First-principles data

An iron substitutional on silicon (Fe_Si) in Si2CN4 in Pc (1/8 substitution) was studied in GGA-PBEsol (remark: doubtful: it relaxed to a cell whose proportions differ from the given one's by over 8%), where its substitution energy equals 5.0 eV. BiSc4SbS2 in C2/c was studied in GGA-PBEsol, where its volume equals 21 Å³/atom. Within HSE06 hybrid DFT, As substituting for P in Ag3PO4 in P-1 (1 in 4) is found to have a theoretical widest gap near the Fermi level of 1.615 eV and a theoretical gap between filled and empty levels of 1.615 eV. A neutral Au vacancy (12-fold site) in Au7AgGa2Sb2 in I4/mmm (24-atom cell) was studied in r2SCAN meta-GGA, where its mean outward shift of the defect site's first shell of neighbours equals -0.032 Å and its largest shift of a host atom equals 0.054 Å. A (11-20) slab of RhCsSe2 in R3m (5.8 Å slab) was studied in r2SCAN meta-GGA, where its mean distance to the nearest neighbour equals 2.706 Å, its distance between the film's outermost nuclei equals 5.476 Å and its shortest distance between two atoms equals 2.407 Å. MnAlSi in I4mm was studied in GGA-PBEsol (remark: doubtful), where its hole mass (harmonic mean over directions) equals 1.084 m_e. ZrCu2S3 in Cm was studied in r2SCAN meta-GGA, where its theoretical band gap equals 0.5 eV. Mg4SiGeO8 in F-43m was studied in revTPSS, where its formation energy equals -2.6 eV/atom.